First-principles data

We ran RPBE//r²SCAN+rVV10 on the reaction Sr(Me2amd)* + F* → Sr vacancy + SrF(Me2amd)(g) (Me2amd = N,N'-dimethylacetamidinate) at a top Sr atom (originally bonded to 7 F) on (111) facet of SrF2 (lateral cell area of 1.29 nm²) (remark: not checked against measurements) and found that its ΔE_des of the etch product is 3.55 eV.
We ran HSE06-D3(BJ)//r²SCAN+rVV10 on the reaction Al(CH3)* + 2 F* → Al vacancy + AlF2(CH3)(g) at a top Al atom (originally bonded to 4 F and 2 O) on amorphous form of AlOF (1.39 nm² cell of a rebuilt version of the surface) (remark: not checked against measurements; one site of one small amorphous model) and found that its ΔE_des of the etch product is 4.90 eV.
When the reaction Al(NMe3)2* + 3 F* → Al vacancy + AlF3(NMe3)2(g) at a top Al atom (originally bonded to 5 F) on α-AlF3(01-12) at its fivefold site (1.92 nm² cell) is calculated with HSE06-D3(BJ)//r²SCAN+rVV10 (remark: not checked against measurements; a state may be metastable), the ΔE_des of the etch product is 2.79 eV.
We ran rev-vdW-DF2//r²SCAN+rVV10 on the reaction HfCl4* → Hf vacancy + HfCl4(g) at a top Hf atom (originally bonded to 6 F) on amorphous HfOF2 (1.39 nm² cell) (remark: not checked against measurements; a state may be metastable; one site of one small amorphous model) and found that its ΔE_des of the etch product is 1.70 eV.
When the reaction Hf(HCOO)2* + 2 F* → Hf vacancy + HfF2(HCOO)2(g) at a top Hf atom (originally bonded to 6 F) on HfF4(100) (1.52 nm² cell) is calculated with rev-vdW-DF2//r²SCAN+rVV10 (remark: not checked against measurements), the ΔE_des of the etch product is 3.59 eV.
When the reaction La(NH3)2* + 3 Cl* → La vacancy + LaCl3(NH3)2(g) at a top La atom (originally bonded to 8 Cl) on (10-10) facet of LaCl3 (lateral cell area of 1.96 nm²) is calculated with HSE06-D3(BJ)//r²SCAN+rVV10 (remark: not checked against measurements; a state may be metastable), the ΔE_des of the etch product is 4.58 eV.
We ran r²SCAN+rVV10 on the reaction RuCl2(PMe3)* → RuCl2(PMe3)(g) at the added Ru atom (originally bonded to 3 Ru) on Ru(0001) with an adatom (1.57 nm² cell) (remark: not checked against measurements; a state may be metastable; another spin state is close in energy; its electronic state is in doubt) and found that its ΔE_des of the etch product is 4.32 eV.
We ran r²SCAN+rVV10 on the reaction HfBr* + 3 F* → HfF3Br(g) at the added Hf atom (originally bonded to 6 F) on HfF4(100) with a single extra HfF4 formula unit (lateral cell area of 1.52 nm²) (remark: not checked against measurements) and found that its ΔE_des of the etch product is 2.03 eV.
When the reaction Al(CH3)3* → Al vacancy + Al(CH3)3(g) at a top Al atom (originally bonded to 2 O and 2 F) on amorphous Al2O3 with 7.2 F per nm² (1.11 nm² cell) is calculated with RPBE//r²SCAN+rVV10 (remark: not checked against measurements; a state may be metastable; one patch of a glass that a learned potential made; the surface is metastable, as it has a lower form), the ΔE_des of the etch product is 0.02 eV.
When the reaction Hf(NMe2)2* + 2 F* → Hf vacancy + HfF2(NMe2)2(g) at a top Hf atom (originally bonded to already come out onto the surface, 6.3 Å from its site, and has 6 F) on fluorinated monoclinic HfO2(-111), with 18.3 F per nm² (in a rebuilt form of the surface, 1.31 nm² cell) is calculated with RPBE//r²SCAN+rVV10 (remark: not checked against measurements; the surface has many rebuilt forms, and lower ones may exist; the surface is metastable, as it has a lower form), the ΔE_des of the etch product is 0.56 eV.
When the reaction Sc(CO)2* + 3 F* → Sc vacancy + ScF3(CO)2(g) at a top Sc atom (originally bonded to 5 F) on ScF3(100) at its fivefold site (lateral cell area of 1.62 nm²) is calculated with ωB97M-V//r²SCAN+rVV10 (remark: not checked against measurements; a state may be metastable; the vacancy's form may be peculiar to r2SCAN+rVV10), the ΔE_des of the etch product is 4.61 eV.
We ran ωB97M-V//r²SCAN+rVV10 on the reaction InI* + 2 F* → In vacancy + InF2I(g) at a top In atom (originally bonded to 3 O and 3 F) on fluorinated bixbyite In2O3(111), F areal density 3.4 × 10¹⁴ cm⁻² (lateral cell area of 1.78 nm²) (remark: not checked against measurements) and found that its ΔE_des of the etch product is 6.28 eV.
We ran HSE06-D3(BJ)//r²SCAN+rVV10 on the reaction GaI2* + F* → Ga vacancy + GaFI2(g) at a top Ga atom (originally bonded to 5 F) on GaF3(01-12) at its fivefold site (lateral cell area of 2.01 nm²) (remark: not checked against measurements; a state may be metastable) and found that its ΔE_des of the etch product is 3.33 eV.
When the reaction Co(HCOO)2* → Co vacancy + Co(HCOO)2(g) at a top Co atom (originally bonded to 5 Cl) on (10-14) facet of CoCl2 (lateral cell area of 1.49 nm²) is calculated with RPBE//r²SCAN+rVV10 (remark: not checked against measurements; its electronic state is in doubt), the ΔE_des of the etch product is 0.43 eV.
When the reaction Zr(py)* + 4 F* → Zr vacancy + ZrF4(py)(g) (py = pyridine) at a top Zr atom (originally bonded to 6 F) on β-ZrF4(100) slab (lateral cell area of 1.54 nm²) is calculated with r²SCAN+rVV10 (remark: not checked against measurements), the ΔE_des of the etch product is 4.11 eV.
We ran r²SCAN+rVV10 on the reaction Zn(SCH3)* + F* → Zn vacancy + ZnF(SCH3)(g) at a top Zn atom (originally bonded to 4 F and 1 O) on fluorinated wurtzite ZnO(10-10), with 11.9 F per nm² (1.34 nm² cell) (remark: not checked against measurements; the surface is metastable, as it has a lower form) and found that its ΔE_des of the etch product is 3.14 eV.
When the reaction Mg(NMe2)2* → Mg vacancy + Mg(NMe2)2(g) at a top Mg atom (originally bonded to 5 Cl) on MgCl2(10-14) (1.56 nm² cell) is calculated with HSE06-D3(BJ)//r²SCAN+rVV10 (remark: not checked against measurements), the ΔE_des of the etch product is 4.33 eV.
When the reaction Hf(SCH3)2* + 2 Cl* → Hf vacancy + HfCl2(SCH3)2(g) at a top Hf atom (originally bonded to 4 O and 3 Cl) on chlorinated monoclinic HfO2(-111), with 9.2 Cl per nm² (1.31 nm² cell) is calculated with ωB97M-V//r²SCAN+rVV10 (remark: not checked against measurements; includes the strain of a crowded layer; may include a rearrangement of the surface), the ΔE_des of the etch product is 2.73 eV.
When the reaction Sn(OCH3)4* + 4 H* (on O) → Sn vacancy holding 4 H + Sn(OCH3)4(g) at a top Sn atom (originally bonded to 5 O) on bare (110) surface of rutile SnO2 (lateral cell area of 1.29 nm²) is calculated with ωB97M-V//r²SCAN+rVV10 (remark: not checked against measurements; a state may be metastable; sensitive to the slab's thickness), the ΔE_des of the etch product is 3.63 eV.
When the reaction Ga(OCH3)3* → Ga vacancy + Ga(OCH3)3(g) at a top Ga atom (originally bonded to 3 F and 2 O) on fluorinated β-Ga2O3 (010) surface with an F coverage of 11.6 nm⁻² (lateral cell area of 1.37 nm²) is calculated with ωB97M-V//r²SCAN+rVV10 (remark: not checked against measurements; a state may be metastable; the surface is metastable, as it has a lower form), the ΔE_des of the etch product is 5.97 eV.
We ran HSE06-D3(BJ)//r²SCAN+rVV10 on the reaction LaBr3* → La vacancy + LaBr3(g) at a top La atom (originally bonded to 9 F) on (0001) facet of LaF3 (lateral cell area of 1.33 nm²) (remark: not checked against measurements) and found that its ΔE_des of the etch product is 6.82 eV.
When the reaction YCl2* + F* → Y vacancy + YFCl2(g) at a top Y atom (originally bonded to 8 F) on (010) facet of YF3 (lateral cell area of 1.66 nm²) is calculated with RPBE//r²SCAN+rVV10 (remark: not checked against measurements), the ΔE_des of the etch product is 3.02 eV.
We ran rev-vdW-DF2//r²SCAN+rVV10 on the reaction Ni(CF3COO)* + Cl* → Ni vacancy + NiCl(CF3COO)(g) at a top Ni atom (originally bonded to 5 Cl) on (10-14) facet of NiCl2 (lateral cell area of 1.44 nm²) (remark: not checked against measurements) and found that its ΔE_des of the etch product is 2.76 eV.
We ran RPBE//r²SCAN+rVV10 on the reaction Li(NMe3)* + F* → Li vacancy + LiF(NMe3)(g) at a top Li atom (originally bonded to 5 F) on (100) facet of LiF (lateral cell area of 1.18 nm²) (remark: not checked against measurements) and found that its ΔE_des of the etch product is 2.44 eV.
When the reaction Zn(C2H5)* + F* → Zn vacancy + ZnF(C2H5)(g) at a top Zn atom (originally bonded to 5 F) on (110) facet of ZnF2 (lateral cell area of 1.65 nm²) is calculated with r²SCAN+rVV10 (remark: not checked against measurements; a state may be metastable), the ΔE_des of the etch product is 2.61 eV.